ScAl (Pm-3m), free-standing 0.68 nm thick (111) film, 7 atomic layers, both faces Al-terminated, 300 K, current along [1-21] / RPBE on rescaled r2SCAN geometries (remark: not checked against measurements) / G_ball/W: 3.21 G₀/nm / area-normalized ballistic conductance: 0.360 ×10¹⁵ S/m² / Sharvin conductance per unit area relative to the bulk value: 0.940 / (σ/τ)/(σ/τ)_bulk at equal constant τ: 0.623
ZrN (No. 225), free-standing 3.04 nm thick (111) film, 23 atomic layers, both faces Zr-terminated, 300 K, current along [1-21] / PBEsol + non-self-consistent spin-orbit coupling on rescaled r2SCAN geometries (remark: not checked against measurements; functionals differ widely on its moments; run without spin, though it may be magnetic) / Sharvin conductance per unit width with E_F shifted by -0.2 eV: 25.2 G₀/nm / Sharvin conductance per unit width with E_F shifted by -0.1 eV: 27.3 G₀/nm / Sharvin conductance per unit width with E_F shifted by +0.1 eV: 28.3 G₀/nm / Sharvin conductance per unit width with E_F shifted by +0.2 eV: 30.0 G₀/nm
Ta₂N (No. 164), free-standing 0.7 nm thick (01-11) film, 9 atomic layers, both faces Ta-terminated and cut 0.18 Å above the next N layer, 300 K, current along [11-2-3] / RPBE on rescaled r2SCAN geometries (remark: not checked against measurements) / G_ball/W: 4.29 G₀/nm / area-normalized ballistic conductance: 0.469 ×10¹⁵ S/m² / Sharvin conductance per unit area relative to the bulk value: 0.560 / (σ/τ)/(σ/τ)_bulk at equal constant τ: 0.355
TaN (No. 225), free-standing 3.08 nm thick (100) film, 14 atomic layers, 300 K, current along [001] / PBEsol on rescaled r2SCAN geometries (remark: not checked against measurements; partly reconstructed from the ideal cut) / Sharvin conductance per unit width with E_F shifted by -0.2 eV: 49.5 G₀/nm / Sharvin conductance per unit width with E_F shifted by -0.1 eV: 50.9 G₀/nm / Sharvin conductance per unit width with E_F shifted by +0.1 eV: 51.9 G₀/nm / Sharvin conductance per unit width with E_F shifted by +0.2 eV: 51.8 G₀/nm
TaC (No. 225), free-standing 1.79 nm thick (100) film, 8 atomic layers, 300 K, current along [011] / RPBE on rescaled r2SCAN geometries (remark: not checked against measurements) / G_ball/W: 23.8 G₀/nm / area-normalized ballistic conductance: 1.03 ×10¹⁵ S/m² / Sharvin conductance per unit area relative to the bulk value: 0.969 / (σ/τ)/(σ/τ)_bulk at equal constant τ: 0.836
Os₂Al₃ (No. 139), free-standing 2.12 nm thick (001) film, 15 atomic layers, both faces Al-terminated and cut 1.26 Å above the next Os layer, 300 K, current along [010] / RPBE on rescaled r2SCAN geometries (remark: not checked against measurements) / Sharvin conductance per unit width with E_F shifted by -0.2 eV: 19.6 G₀/nm / Sharvin conductance per unit width with E_F shifted by -0.1 eV: 16.2 G₀/nm / Sharvin conductance per unit width with E_F shifted by +0.1 eV: 12.7 G₀/nm / Sharvin conductance per unit width with E_F shifted by +0.2 eV: 11.6 G₀/nm
Re (No. 194), free-standing 2.95 nm thick (10-11) film, 28 atomic layers, both faces Re-terminated and cut 0.35 Å above the next layer, 300 K, current along [1-210] / PBEsol on rescaled r2SCAN geometries (remark: not checked against measurements) / G_ball/W: 35.8 G₀/nm / area-normalized ballistic conductance: 0.944 ×10¹⁵ S/m² / Sharvin conductance per unit area relative to the bulk value: 0.817 / (σ/τ)/(σ/τ)_bulk at equal constant τ: 0.610
Pt (No. 225), free-standing 0.68 nm thick (111) film, 3 atomic layers, with 7.5 F atoms/nm² adsorbed in an ordered layer on the top face, 300 K, current along [10-1] / r2SCAN on rescaled PBEsol geometries (remark: not checked against measurements) / Sharvin conductance per unit width with E_F shifted by -0.2 eV: 13.0 G₀/nm / Sharvin conductance per unit width with E_F shifted by -0.1 eV: 13.0 G₀/nm / Sharvin conductance per unit width with E_F shifted by +0.1 eV: 12.2 G₀/nm / Sharvin conductance per unit width with E_F shifted by +0.2 eV: 11.3 G₀/nm
W (No. 229), free-standing 1.12 nm thick (110) film, 5 atomic layers, with 7 Cl atoms/nm² adsorbed in an ordered layer on the top face, 300 K, current along [1-1-1] / PBEsol + non-self-consistent spin-orbit coupling on rescaled r2SCAN geometries (remark: not checked against measurements; the adsorbed atoms are so close that they probably repel and overlap) / G_ball/W: 11.6 G₀/nm / area-normalized ballistic conductance: 0.803 ×10¹⁵ S/m² / Sharvin conductance per unit area relative to the bulk value: 0.924 / (σ/τ)/(σ/τ)_bulk at equal constant τ: 0.612 / ballistic conductance ratio G/G_clean (same crystallographic direction): 0.716
Ti (No. 194), free-standing 0.93 nm thick (0001) film, 4 atomic layers, 300 K, current along [11-20] / RPBE on rescaled r2SCAN geometries (remark: not checked against measurements; the relaxation wasn't fully converged; functionals differ widely on its moments) / Sharvin conductance per unit width with E_F shifted by -0.2 eV: 6.66 G₀/nm / Sharvin conductance per unit width with E_F shifted by -0.1 eV: 6.84 G₀/nm / Sharvin conductance per unit width with E_F shifted by +0.1 eV: 11.4 G₀/nm / Sharvin conductance per unit width with E_F shifted by +0.2 eV: 11.9 G₀/nm
HfN (No. 225), free-standing 2.99 nm thick (111) film, 23 atomic layers, both faces Hf-terminated, 300 K, current along [10-1] / RPBE on rescaled r2SCAN geometries (remark: not checked against measurements; a slightly lower magnetic state may exist) / G_ball/W: 27.3 G₀/nm / area-normalized ballistic conductance: 0.699 ×10¹⁵ S/m² / Sharvin conductance per unit area relative to the bulk value: 0.618 / (σ/τ)/(σ/τ)_bulk at equal constant τ: 0.352
IrSi (Pnma), free-standing 1.26 nm thick (001) film, 16 atomic layers, both faces Si-terminated and cut 0.89 Å above the next Ir layer, 300 K, current along [100] / PBEsol on rescaled r2SCAN geometries (remark: not checked against measurements) / Sharvin conductance per unit width with E_F shifted by -0.2 eV: 3.96 G₀/nm / Sharvin conductance per unit width with E_F shifted by -0.1 eV: 3.54 G₀/nm / Sharvin conductance per unit width with E_F shifted by +0.1 eV: 3.30 G₀/nm / Sharvin conductance per unit width with E_F shifted by +0.2 eV: 3.38 G₀/nm
PtAl (No. 198), free-standing 3.9 nm thick (100) film, 32 atomic layers, both faces Al/Pt-terminated and cut 0.92 Å above the next Al/Pt layer, 300 K, current along the more conductive in-plane <100> axis / PBEsol on rescaled r2SCAN geometries (remark: not checked against measurements) / G_ball/W: 8.89 G₀/nm / area-normalized ballistic conductance: 0.177 ×10¹⁵ S/m² / Sharvin conductance per unit area relative to the bulk value: 0.847 / (σ/τ)/(σ/τ)_bulk at equal constant τ: 0.774
Ta (Im-3m), free-standing 2.96 nm thick (111) film, 31 atomic layers, 300 K, current along [10-1] / PBEsol + non-self-consistent spin-orbit coupling on rescaled r2SCAN geometries (remark: not checked against measurements; functionals differ widely on its moments) / Sharvin conductance per unit width with E_F shifted by -0.2 eV: 34.0 G₀/nm / Sharvin conductance per unit width with E_F shifted by -0.1 eV: 30.4 G₀/nm / Sharvin conductance per unit width with E_F shifted by +0.1 eV: 27.6 G₀/nm / Sharvin conductance per unit width with E_F shifted by +0.2 eV: 26.8 G₀/nm
Ni (No. 225), free-standing 0.52 nm thick (100) film, 3 atomic layers, 300 K, current along [001] / DFT-PBEsol (remark: not checked against measurements) / Sharvin conductance per unit width with E_F shifted by -0.2 eV: 11.3 G₀/nm / Sharvin conductance per unit width with E_F shifted by -0.1 eV: 11.2 G₀/nm / Sharvin conductance per unit width with E_F shifted by +0.1 eV: 11.7 G₀/nm / Sharvin conductance per unit width with E_F shifted by +0.2 eV: 10.2 G₀/nm
RhSi (No. 62), free-standing 0.93 nm thick (010) film, 6 atomic layers, 300 K, current along [100] / RPBE on rescaled r2SCAN geometries (remark: not checked against measurements) / G_ball/W: 3.02 G₀/nm / area-normalized ballistic conductance: 0.250 ×10¹⁵ S/m² / Sharvin conductance per unit area relative to the bulk value: 2.16 / (σ/τ)/(σ/τ)_bulk at equal constant τ: 3.70
WC (P-6m2), free-standing 0.71 nm thick (0001) film, 5 atomic layers, both faces W-terminated, with 6.8 F atoms/nm² adsorbed in an ordered layer on the top face, 300 K, current along [11-20] / PBEsol on rescaled r2SCAN geometries (remark: not checked against measurements) / G_ball/W: 5.62 G₀/nm / area-normalized ballistic conductance: 0.617 ×10¹⁵ S/m² / Sharvin conductance per unit area relative to the bulk value: 2.03 / (σ/τ)/(σ/τ)_bulk at equal constant τ: 1.47 / ballistic conductance ratio G/G_clean (same crystallographic direction): 0.976
CoSi (No. 198), free-standing 1.77 nm thick (111) film, 28 atomic layers, unlike faces with the top one Co-terminated and cut 0.71 Å above the next Si layer, 300 K, current along [1-21] / DFT-r2SCAN (remark: not checked against measurements; magnetic here, unlike the bulk, perhaps spuriously; functionals differ widely on its moments) / Sharvin conductance per unit width with E_F shifted by -0.2 eV: 3.12 G₀/nm / Sharvin conductance per unit width with E_F shifted by -0.1 eV: 1.92 G₀/nm / Sharvin conductance per unit width with E_F shifted by +0.1 eV: 2.20 G₀/nm / Sharvin conductance per unit width with E_F shifted by +0.2 eV: 3.68 G₀/nm
NbSi₂ (No. 180), free-standing 2.2 nm thick (0001) film, 10 atomic layers, 300 K, current along [10-10] / RPBE on rescaled r2SCAN geometries (remark: not checked against measurements) / G_ball/W: 9.55 G₀/nm / area-normalized ballistic conductance: 0.334 ×10¹⁵ S/m² / Sharvin conductance per unit area relative to the bulk value: 0.977 / (σ/τ)/(σ/τ)_bulk at equal constant τ: 0.681
TaP (No. 109), free-standing 0.57 nm thick (001) film, 4 atomic layers, unlike faces with the top one Ta-terminated, with 9 F atoms/nm² adsorbed in an ordered layer on the top face, 300 K, current along the more conductive in-plane <100> axis / RPBE on rescaled r2SCAN geometries (remark: not checked against measurements) / G_ball/W: 5.60 G₀/nm / area-normalized ballistic conductance: 0.756 ×10¹⁵ S/m² / Sharvin conductance per unit area relative to the bulk value: 15.0 / (σ/τ)/(σ/τ)_bulk at equal constant τ: 12.7
NbP (I41md), free-standing 1.09 nm thick (112) film, 10 atomic layers, unlike faces with the top one Nb-terminated, with 3.4 H atoms/nm² adsorbed in an ordered layer on the top face, 300 K, current along [1-10] / PBEsol on rescaled r2SCAN geometries (remark: not checked against measurements; functionals differ widely on its moments) / G_ball/W: 3.01 G₀/nm / area-normalized ballistic conductance: 0.215 ×10¹⁵ S/m² / Sharvin conductance per unit area relative to the bulk value: 2.99 / (σ/τ)/(σ/τ)_bulk at equal constant τ: 1.26 / ballistic conductance ratio G/G_clean (same crystallographic direction): 0.817
Ni₂Al₃ (No. 164), free-standing 0.42 nm thick (10-10) film, 4 atomic layers, both faces Al-terminated, 300 K, current along [1-210] / PBEsol on rescaled r2SCAN geometries (remark: not checked against measurements; very sensitive to the Fermi level) / Sharvin conductance per unit width with E_F shifted by -0.2 eV: 1.49 G₀/nm / Sharvin conductance per unit width with E_F shifted by -0.1 eV: 0.988 G₀/nm / Sharvin conductance per unit width with E_F shifted by +0.1 eV: 4.50 G₀/nm / Sharvin conductance per unit width with E_F shifted by +0.2 eV: 5.21 G₀/nm
TiSi₂ (No. 63), free-standing 0.71 nm thick (001) film, 4 atomic layers, 300 K, current along [1-10] / RPBE on rescaled r2SCAN geometries (remark: not checked against measurements) / G_ball/W: 5.19 G₀/nm / area-normalized ballistic conductance: 0.559 ×10¹⁵ S/m² / Sharvin conductance per unit area relative to the bulk value: 2.35 / (σ/τ)/(σ/τ)_bulk at equal constant τ: 2.90
Ru (No. 194), free-standing 2.99 nm thick (0001) film, 14 atomic layers, with 7.9 F atoms/nm² adsorbed in an ordered layer on the top face, 300 K, current along [1-100] / PBEsol on rescaled r2SCAN geometries (remark: not checked against measurements) / Sharvin conductance per unit width with E_F shifted by -0.2 eV: 51.3 G₀/nm / Sharvin conductance per unit width with E_F shifted by -0.1 eV: 51.8 G₀/nm / Sharvin conductance per unit width with E_F shifted by +0.1 eV: 53.6 G₀/nm / Sharvin conductance per unit width with E_F shifted by +0.2 eV: 53.6 G₀/nm